First-principles data

| Crystal | Symmetry | System | Method | Remark | Result |
|---|---|---|---|---|---|
| slab of Si(100)-(2×1) with each dimer atom capped by one Cl and 0.8 caps per nm² subsequently exchanged for F | - | recoil ejection of F from the surface, momentum imparted along the outward normal to F lying 0.44 Å below the uppermost atom and held to the surface by 1 F-Si bond, 1.18 nm² surface cell at 0 K | r2SCAN molecular dynamics | not checked against measurements | estimated asymptotic outward kinetic energy of F for an initial recoil energy of 6.88 eV 0.20 eV; estimated asymptotic outward kinetic energy of F for an initial recoil energy of 8.357 eV 1.95 eV |
| aqueous cleavage of the Sb-O bond of Sb(OH)2-OSb(OH)2 (a cluster model of the native oxide of a III-V compound of Sb) by acid hydrolysis with H3O⁺ | - | extra explicit waters: 3, etchant: 1 M, mechanism: associative | LC-ωPBE-D3(BJ)/SMD//B3LYP-D4 | this method missed its lab check; probably too high, as the hydronium must stay beside the bond | Gibbs free energy of association of the separated reactants into the reactant complex at 25 °C 18.4 kJ/mol; G_rel of the 1st intermediate (adduct, T = 25 °C, referenced to separated reactants) 13.9 kJ/mol; ΔG of TS2 vs. separated reactants (H transfer, 25 °C) 24.3 kJ/mol; ΔG(IM2) relative to isolated reactants (adduct, T = 25 °C) 24.4 kJ/mol; relative Gibbs energy of the third transition state (hydrogen transfer, 25 °C, separated reactants = 0) 20.2 kJ/mol; G(INT3, adduct) − G(separated reactants) at 25 °C 16.8 kJ/mol |
| amorphous WO3 with 4.1 OH per nm² (a model of tungsten's native oxide), carrying the product of O-H* + MoO2Cl2 → O-MoO2Cl* + HCl | - | reaction MoO2Cl* + H2 → MoHO2* + HCl, A = 1.46 nm² per cell | rev-vdW-DF2//r2SCAN+rVV10 | not checked against measurements; one patch of a glass that a learned potential made; the precursor's own reaction is doubtful | energy change of reaction from isolated reactants to adsorbed products 1.02 eV; reaction energy between isolated reactants and isolated products 1.29 eV; ΔE_r for non-interacting reactants going to non-interacting products, with the surface annealed 1.14 eV; by-product desorption energy 0.27 eV |
| H-terminated Ge(100)-(2×1) (one H per dimer atom) | - | etch step (*Ge)2(*GeH)GeH + HF(g) + NH3(g) → (*Ge)2(*GeH)GeF + H2(g) + NH3(g) (HF replacing H, with NH3 as the proton's relay), simulation cell of 1.28 nm² | HSE06-D3(BJ)//r2SCAN+rVV10 with a CCSD(T) cluster correction | not checked against measurements | total adsorption energy of the two co-adsorbed reactants (negative for exothermic adsorption) -0.79 eV; ΔE_rxn with reactants and products at infinite separation -0.22 eV; ΔE_rxn from isolated reactants to adsorbed products (before desorption) -0.68 eV; energy change on desorption of both gaseous product molecules 0.47 eV |
| an isolated pair of neutral V and W atoms | - | lowest electronic state found, head-on collision, by centre-of-mass energy | scalar-relativistic PBE0 | not checked against measurements | distance of closest approach at 300 eV 0.835 angstrom; distance of closest approach at 1000 eV 0.625 angstrom; distance of closest approach at 3000 eV 0.4497 angstrom |
| reaction Al(Me-amd)(CH3)2* → Al(Me-amd)(CH3)* + CH3* on Cu(111) | - | Me-amd: N,N'-dimethylacetamidinate | RPBE//rev-vdW-DF2 | - | energy of the activated complex relative to the reactant in the gas phase 1.37 eV |
| (2×1) phase of Cl-covered Ge(001) | - | neutral Si atom on Ge's site, A = 1.28 nm² per surface cell | r2SCAN+rVV10 | - | d_avg of the Si–host bonds with Si in atomic layer 6 2.41 angstrom; mean length of the Si atom's bonds to the host (in the ninth atomic layer) 2.41 Å |
| CsCl-type RuGa | - | - | r2SCAN | not checked against measurements | resistivity–mean free path product, constant-λ approximation 5.83 ×10⁻¹⁶ Ω m² |
| N on O's site in amorphous In-Ga-Zn oxide (In:Ga:Zn = 5:1:6) | - | at an O site originally bonded to Zn at 1.91 Å, Zn at 1.93 Å, Zn at 1.94 Å, Zn at 1.98 Å | HSE06 (relaxed in HSE06) | a learned potential made the glass; not checked against measurements, and a related check on crystals missed; one site in one model | reaction energy ΔE for V_O (charge 0) + ½N₂ → filled site (charge -1) with E_F at the conduction band minimum (negative if favourable) 0.80 eV; reaction energy ΔE for V_O (charge +2) + ½N₂ → filled site (charge -1) with E_F at the conduction band minimum (negative if favourable) 0.56 eV |
| bare CoSi2(111), ending in a Si-Co-Si trilayer | - | N atom (bonded to 2 C and Sn, and to Si of the surface; N-C 1.48 to 1.49 Å, N-Sn 2.33 Å, N-surface Si 1.94 Å) of intact adsorbed Sn(NMe2)4, coverage 0.91 per nm² | r2SCAN ΔSCF on r2SCAN+rVV10 geometries | its lab check passed, but had no case like this; partly dissociated, with a bond stretched by over 18%; at best metastable, as a reacted form is lower | N 1s binding energy (referenced to the Fermi level, calibrated to one measured line) 399.19 eV |
| *MoO(NH₃) → *Mo(NH₂)(OH) on β-Mo₂N(001) (Mo/N termination) | - | - | rev-vdW-DF2 | this method missed its lab check | E_TS − E_IS, with the adsorbed reactant as initial state 1.22 eV |
| hydroxylated monoclinic HfO2(-111), with 2.3 terminal OH and 2.3 bridging OH per nm² | - | surface Hf atom (bonded to 6 O, and to O of the adsorbate; 2.0 Å below the adsorbate-free surface's top heavy atom; one of 2 alike) beside intact adsorbed Hf(OMe)4, coverage 0.76 per nm² | r2SCAN ΔSCF on r2SCAN+rVV10 geometries | its lab check passed, but had no case like this; its calibration, in a metal, may not carry over; a bond of the surface opens; less sure for a transition metal in a compound | Hf 4f7/2 core-level binding energy (CLBE, from the surface's pre-adsorption vacuum level, aligned to one measured peak) 21.37 eV |
| isolated neutral Zn–Os atom pair | - | unrestricted formalism, lowest electronic state obtained | scalar-relativistic r2SCAN | - | ⟨S²⟩ value at R = 0.35 Å 0.00; ⟨S²⟩ value at R = 0.4 Å 0.00; ⟨S²⟩ value at R = 0.45 Å 0.00; ⟨S²⟩ value at R = 0.5 Å 0.00; ⟨S²⟩ value at R = 0.6 Å 0.00; ⟨S²⟩ value at R = 0.7 Å 0.00 |
| melt-quenched amorphous InGaZnO₄ (quench rate 3 K/ps) | - | O atom (bonded to 1 In and 2 Ga; to 2 In and 1 Ga without the defect; 2.84 Å from the defect) at interstitial H (charge -1; as H on metal; nearest metals In at 1.8 Å, Ga at 2.1 Å, Ga at 2.6 Å, Ga at 2.8 Å and Ga at 2.8 Å) | r2SCAN | such values missed their lab check; a learned potential made the glass; usually not the lowest form at this charge; includes a lasting rearrangement of the glass | ¹⁷O quadrupole coupling C_Q (eQV_zz/h) 2.82 MHz; asymmetry parameter of the nuclear quadrupole interaction 0.81 |
| vacancy-compensated Cr-doped Hf₀.₅Zr₀.₅O₂ (monoclinic, P21/c) with 6.25% Cr on cation sites and 1.56% vacancies on O sites | - | unstressed, disorder represented by a single Hf₁₅Zr₁₅Cr₂O₆₃ quasirandom cell | HSE06 | - | mean static k value at fixed strain 17.8; ε_min^S (static, smallest principal value) 15.2; ε_2^S (static, ε_1^S ≤ ε_2^S ≤ ε_3^S, principal values) 18.3; greatest principal value of the static relative permittivity tensor at zero strain change 19.9 |
| hydroxylated alpha-phase Al₂O₃ (0001) with 15.3 × 10¹⁴ bridging OH groups per cm² | - | Cl atom (bonded to Ge; accepting 2 H bonds from O; one of 2 alike) of intact adsorbed GeCl2, 0.73 nm⁻² coverage | r2SCAN+rVV10 | - | Cl–Ge bond length 2.32 angstrom; shortest H-bond length H···A (accepted from O) 2.23 angstrom; vertical position with respect to the top non-H surface atom prior to adsorption 2.8 angstrom |
| Ir(100) with one Ir atom 3.8 Å below the surface replaced by Si | - | - | r2SCAN+rVV10 on rescaled rev-vdW-DF2 geometries | the same calculation in rev-vdW-DF2 missed its lab check on pure metals; the real surface reconstructs, unlike this one | formation energy of substitutional Si on the Ir site (referenced to the elemental solids) -0.24 eV |
| [Pd(C₅H₇O₂)(H₂O)₂]+ in aqueous media | - | square planar, singlet, ligand bound by 2 carbonyl O; ligand, in any protonation state: acetylacetonate | ωB97M-V/SMD//B3LYP-D4 with no outer waters | a structure keeps a stray imaginary mode | Wiberg bond order from Pd to the ligand's carbonyl O 0.43; Wiberg bond index between palladium and the aqua ligand 0.26 |
| TiSi | Pnma | interstitial silicon | PBEsol + dilute-defect thermodynamics | not checked against measurements | effective E_f of the defect in stoichiometric material at low T 4.19 eV |
| Zr7P4 | C2/m | r2SCAN structure, axes b < c < a | r2SCAN | - | resistivity-mean free path product ρλ in the constant-λ approximation (from the orientationally averaged conductivity) 29.8 ×10⁻¹⁶ Ω m² |
| α-cristobalite SiO₂(101) slab with single (Q3) silanols at a coverage of 4.9 nm⁻² | - | C atom (in C3H7Cl2HfO; bonded to H, O and 2 C) of the adsorbed product of the step O-HfCl3* + iPrOH → O-HfCl2(OiPr)* + HCl (earlier: HfCl4 binds at O-H and loses Cl as HCl), 0.61 nm⁻² coverage | r2SCAN ΔSCF on r2SCAN+rVV10 geometries | not checked against measurements; the product may have lower forms | core-level C 1s binding-energy shift (relative to C bonded to H, O and 2 C in gaseous iPrOH) -0.30 eV; initial-state part of the C 1s shift (relative to C bonded to H, O and 2 C in gaseous iPrOH) 0.58 eV; final-state (screening) part of the C 1s shift (relative to C bonded to H, O and 2 C in gaseous iPrOH) -0.88 eV |
| the gas-phase dissociative electron attachment e⁻ + TiHCl2 → TiHCl⁻ + Cl | - | - | PBE0-D3(BJ)//ωB97X-D3(BJ) | not checked against measurements; a ground state's spin is unsure | thermodynamic energy threshold E_thr at 0 K 3.60 eV |
| substitutional Ge on an Ga site with added H near the amorphous Al₂O₃/amorphous InGa₃Zn₂O₈ interface | - | 2.1 Å into the a-InGa₃Zn₂O₈ from interface 1 | r2SCAN | one site in one model; includes a wider rearrangement of the stack; not checked against measurements | passivation reaction energy referenced to H₂ molecules, with the Fermi level at mid-gap of amorphous InGa₃Zn₂O₈ (negative = exothermic) -1.29 eV |
| adsorbate-free Ag(111) surface | - | ordered monolayer of the thiol C10H5F17S (R-SH → RS* + ½ H2, R = 1H,1H,2H,2H-perfluorodecyl), molecular coverage 2.32 nm⁻², 1 per periodic cell | rev-vdW-DF2 | this kind of calculation missed its lab check; without the metal adatoms that real thiolates bind; such tilts were far too large | tail-group tilt (from surface normal) 55 deg |
| NH₂/H-terminated AlN(10-10), with one NH₂ per surface Al and one H per surface N | - | reaction N-AlCl2* + NH3 → N-AlCl(NH2)* + HCl (co-reactant's ligand exchange; following N-H* + AlCl3 → N-AlCl2* + HCl; the grafted Al is bonded to one N and two NH2 of the surface), A = 0.93 nm² per surface cell | transition-state theory on r2SCAN+rVV10 | this method missed its lab check on barriers; a higher saddle may lie on the way; the products lie above the transition state | log10 of the number of barrier crossings per second per free site from the gas at 1 Torr, 100 °C -4.4; log10 of the number of barrier crossings per second per free site from the gas at 1 Torr, 200 °C -3.1; log10 of the number of barrier crossings per second per free site from the gas at 1 Torr, 300 °C -2.3; log10 of the number of barrier crossings per second per free site from the gas at 1 Torr, 400 °C -1.7; log10(k/s⁻¹) from the adsorbed state at 100 °C -0.1; log10(k/s⁻¹) from the adsorbed state at 200 °C 2.4 |
| δ-ZnCl₂(100) surface | - | reaction Zn(HCOO)* + Cl* + HCOOH(g) → Zn(HCOO)2* + HCl(g) at a top Zn atom (originally bonded to 4 Cl), surface area of 1.82 nm² per cell | RPBE//r2SCAN+rVV10 | not checked against measurements | ΔE_rxn for the ligand-uptake step 0.51 eV |
| gaseous ZnH(OiPr) | - | name: hydrido(isopropoxo)zinc | CCSD(T)//ωB97X-D3(BJ) | not checked against measurements | VIE 9.57 eV; adiabatic IP 9.20 eV |
| Si₄O₅N₂ with an amorphous structure | - | reaction Si-O + HF → Si-F + H-O of one molecule with one Si-O bond, reaction product for one scissile bond of 1.64 Å, chosen for a low-energy TS, Si under attack linked to 3 O and 1 N, leaving-group O linked to 2 Si at 125° to that bond | r2SCAN+rVV10 | a learned potential made the glass; the attacked bond doesn't fully break | distance between the attacked Si and the leaving O 2.01 angstrom; r(Si_attacked–F_molecule) 1.65 angstrom; distance of the transferred hydrogen atom from the molecule's fluorine atom 1.90 angstrom; leaving O–transferred H separation 0.99 angstrom |
| gaseous AlMe2Et | - | name: ethyldimethylaluminium | B2GP-PLYP-D3(BJ)//ωB97X-D3(BJ) | - | VIE 9.22 eV; adiabatic IP 8.30 eV |
| clean c-TaN(100) with a distorted structure | - | surface Ta atom (bonded to 5 N, and to Cl of the adsorbate; 0.6 Å below the adsorbate-free surface's top heavy atom; one of 3 alike) beside reacted SiHCl3 (split into Cl2HSi (on Ta) and Cl (on Ta)), 0.65 nm⁻² coverage | RPBE ΔSCF on r2SCAN+rVV10 geometries | its lab check passed, but had no case like this; the thin slab distorts; the surface is metastable, as it has a lower form; the slab is probably too thin, so it may be 0.4 eV off; its calibration, in a metal, may not carry over; other products may be lower | Ta 4f7/2 binding energy (referenced to the Fermi level, calibrated to one measured line) 23.88 eV |
| the gas-phase dissociative electron attachment e⁻ + IrF2Cl → IrFCl⁻ + F | - | - | CCSD(T)//ωB97X-D3(BJ) | not checked against measurements | thermodynamic energy threshold E_thr at 0 K 0.39 eV |
| elementary step SiClI₃* → SiClI₂* + I* at the Ni/Si-terminated (111) surface of NiSi | - | - | rev-vdW-DF2 | the saddle is mainly another motion than the bond's breaking | transition-state Si–I bond length for the bond being broken 2.50 angstrom; magnitude of the TS imaginary frequency with the slab atoms held fixed 36 1/cm; net charge on the adsorbate at the saddle point (Bader partitioning) -0.28 e; ΔZPE‡ (forward) -0.03 eV |